Hf2SSeTe2 [Pmm2] (at 1 GPa) was studied in r²SCAN, where its distance from selenium to the furthest atom in its first coordination sphere equals 2.788 angstrom and its (V − V0)/V0 equals -2.466 %.
HgZn₄SeTe₄ [Cm] (at 3 gigapascals) was studied in HSE, where its distance from selenium to the furthest atom in its first coordination sphere equals 2.495 angstrom and its (V − V0)/V0 equals -5.355 %.
Within r²SCAN+D3(BJ), HfSSe [C2/m] (at 1.5 gigapascals) is found to have a distance from selenium to the furthest atom in its first coordination sphere of 2.657 angstrom and a (V − V0)/V0 of -4.106 %.
Pb2MgCdSn2Se6 [C2] (-0.5% biaxial strain in the (010) plane) was studied in HSE, where its distance from selenium to the furthest atom in its first coordination sphere equals 3.193 angstrom and its relative change in the (010) interplanar spacing equals 0.397 %.